| compound | space group | method | magnetic moment per atom [μB per atom] |
|---|---|---|---|
| Cu2 N3 Rh1 Sr1 | Pmm2, orthorhombic | r²SCAN | 0.01 |